Simulation summary

r2SCAN+U run on orthorhombic CoPt3O6 (space group Cmmm), 600 K finished: single-grain lattice thermal conductivity κl (a axis, 100 nm grain) = 7.0 W m⁻¹ K⁻¹, grain-interior phonon thermal conductivity parallel to b at 100 nm grain size = 6.4 W m⁻¹ K⁻¹, c-axis κph within one 100 nm crystallite = 11 W m⁻¹ K⁻¹
r2SCAN+U run on orthorhombic GaVO3 (space group Cmcm), 300 K finished: single-grain lattice thermal conductivity κl (a axis, 100 nm grain) = 19 W m⁻¹ K⁻¹, grain-interior phonon thermal conductivity parallel to b at 100 nm grain size = 7.5 W m⁻¹ K⁻¹, c-axis κph within one 100 nm crystallite = 12 W m⁻¹ K⁻¹
r2SCAN meta-GGA run on LiScS2 (space group R-3m), at 300 K finished: single-grain lattice thermal conductivity κl (a axis, 100 nm grain) = 5.7 W m⁻¹ K⁻¹, grain-interior phonon thermal conductivity parallel to b at 100 nm grain size = 5.7 W m⁻¹ K⁻¹, c-axis κph within one 100 nm crystallite = 1.8 W m⁻¹ K⁻¹
r2SCAN+U run on Mg5Ni3O8 (space group R-3m), at 600 K finished: single-grain lattice thermal conductivity κl (a axis, 100 nm grain) = 8.2 W m⁻¹ K⁻¹, grain-interior phonon thermal conductivity parallel to b at 100 nm grain size = 8.2 W m⁻¹ K⁻¹, c-axis κph within one 100 nm crystallite = 6.8 W m⁻¹ K⁻¹
r2SCAN+rVV10 run on trigonal molybdenum sulfide selenide (MoSeS) (space group P-3m1), 600 K finished: single-grain lattice thermal conductivity κl (a axis, 100 nm grain) = 19 W m⁻¹ K⁻¹, grain-interior phonon thermal conductivity parallel to b at 100 nm grain size = 19 W m⁻¹ K⁻¹, c-axis κph within one 100 nm crystallite = 0.56 W m⁻¹ K⁻¹
r2SCAN meta-GGA run on orthorhombic ytterbium thioaluminate (YbAl2S4) (space group Cccm), 300 K finished: single-grain lattice thermal conductivity κl (a axis, 100 nm grain) = 4.6 W m⁻¹ K⁻¹, grain-interior phonon thermal conductivity parallel to b at 100 nm grain size = 1.2 W m⁻¹ K⁻¹, c-axis κph within one 100 nm crystallite = 1.1 W m⁻¹ K⁻¹
r2SCAN meta-GGA run on Li2CeN2 (space group P-3m1), at 300 K finished: single-grain lattice thermal conductivity κl (a axis, 100 nm grain) = 6.1 W m⁻¹ K⁻¹, grain-interior phonon thermal conductivity parallel to b at 100 nm grain size = 6.1 W m⁻¹ K⁻¹, c-axis κph within one 100 nm crystallite = 3.5 W m⁻¹ K⁻¹
r2SCAN+U run on orthorhombic MgFeTi4O10 (space group Amm2), 600 K finished: single-grain lattice thermal conductivity κl (a axis, 100 nm grain) = 2.9 W m⁻¹ K⁻¹, grain-interior phonon thermal conductivity parallel to b at 100 nm grain size = 3.7 W m⁻¹ K⁻¹, c-axis κph within one 100 nm crystallite = 3.1 W m⁻¹ K⁻¹
r2SCAN meta-GGA run on monoclinic gold(III) phosphate (AuPO4) (space group C2/c), 300 K finished: single-grain lattice thermal conductivity κl (a axis, 100 nm grain) = 9.2 W m⁻¹ K⁻¹, grain-interior phonon thermal conductivity parallel to b at 100 nm grain size = 3.2 W m⁻¹ K⁻¹, c-axis κph within one 100 nm crystallite = 7.9 W m⁻¹ K⁻¹
r2SCAN+U run on rhombohedral Sr6YFe(BO3)6 (space group R-3), 600 K finished: single-grain lattice thermal conductivity κl (a axis, 100 nm grain) = 1.1 W m⁻¹ K⁻¹, grain-interior phonon thermal conductivity parallel to b at 100 nm grain size = 1.1 W m⁻¹ K⁻¹, c-axis κph within one 100 nm crystallite = 1.3 W m⁻¹ K⁻¹
r2SCAN meta-GGA run on orthorhombic Ge2ON2 (space group Imm2), 300 K finished: single-grain lattice thermal conductivity κl (a axis, 100 nm grain) = 38 W m⁻¹ K⁻¹, grain-interior phonon thermal conductivity parallel to b at 100 nm grain size = 21 W m⁻¹ K⁻¹, c-axis κph within one 100 nm crystallite = 19 W m⁻¹ K⁻¹
r2SCAN meta-GGA run on hexagonal SrZrSi3O9 (space group P-6c2), 600 K finished: single-grain lattice thermal conductivity κl (a axis, 100 nm grain) = 1.5 W m⁻¹ K⁻¹, grain-interior phonon thermal conductivity parallel to b at 100 nm grain size = 1.5 W m⁻¹ K⁻¹, c-axis κph within one 100 nm crystallite = 2.0 W m⁻¹ K⁻¹